When the (10-10) surface of NaZn4Sb3 (P63/mmc) is calculated with GGA-PBEsol, the E_vac − E_F is 3.95 eV.
When hexagonal BaSb (P6̄2m, #189) is calculated with r²SCAN, the κ_L along the highest-κ direction at 300 K (r2SCAN, BTE) is 2.09 W/mK.
When the (100) face of cubic Fe₂Pd (Fd3̄m, #227) is calculated with r²SCAN, the surface energy is 2.02 J m-2.
When orthorhombic La₃AlO₆ (Cmc2₁, #36) is calculated with HSE06 with independent particles, at long wavelengths, the zero-frequency IPA birefringence from the HSE06 band structure is 0.012 and the independent-particle refractive index n(λ → ∞) from the HSE06 band structure is 1.88.
When triclinic BiCoO(AsO₄) (P1̄, #2) is calculated with r2SCAN+U, the maximum atomic magnetic moment μ_max is 2.60 Bohr magnetons, the saturation magnetization is 0.00 T and the min(E_non-FM) − E_FM is -4 meV per magnetic atom.
We ran r²SCAN on orthorhombic La₄ZnTe₃ (Cmmm, #65) and found that its hyperbolic bandwidth is 0.00 eV, its CIELAB chroma C*_ab is 17, its color coordinate L* is 56, its a* (redness/greenness) is 17, its color coordinate b* is 4 and its lowest principal plasma energy is 1.82 eV.
When tetragonal ThZr₄ (I4/m, #87) is calculated with r²SCAN, the average volume per atom is 24.9 Å³ per atom.
When CrNi9Al2 (P4/mmm) is calculated with r²SCAN, the density ρ is 8.03 g cm⁻³, the E_hull (compound itself excluded from the hull) is 4 meV/atom, the cohesive energy (E_coh) is 4.66 eV per atom and the density of states at the Fermi energy is 0.74 per eV per atom.
When monoclinic ZnBeSi₂N₄ (Pc, #7) is calculated with r²SCAN, the density ρ is 4.17 g cm⁻³, the E_hull (compound itself excluded from the hull) is 31 meV/atom and the cohesive energy (E_coh) is 5.37 eV per atom.
We ran r2SCANh on monoclinic NaCa₂OsO₆ (P2₁/c, #14) and found that its theoretical minimum direct band gap is 0.92 eV, its density ρ is 5.24 g cm⁻³ and its E_hull (compound itself excluded from the hull) is -19 meV/atom.
When the (11-23) surface of MnCo3Si4 (R3) is calculated with r²SCAN, the surface energy is 1.94 J m-2.
We ran r²SCAN on orthorhombic Mo₄N₃ (Imm2, #44) and found that its r2SCAN resistivity of a square wire of width 8 nm at 300 K is 47.8 micro-ohm cm.
We ran r2SCAN+U on CaMg3Ti4O12 (Im-3) and found that its theoretical energy band gap is 3.13 eV.
We ran DD-RSH-CAM with spin-orbit coupling on hexagonal NaNbS₂ (P6₃/mmc, #194) and found that its theoretical energy band gap is 1.16 eV.
We ran HSE on antifluorite Mg₂Ge and found that its BTE-calculated κ_latt in the direction of easiest heat flow at 300 K (DFT-HSE06) is 9.50 W/mK.
When rhombohedral RbPrO₂ (R3̄m, #166) is calculated with r2SCANh (remark: 4f levels left out), the theoretical energy band gap is 4.60 eV.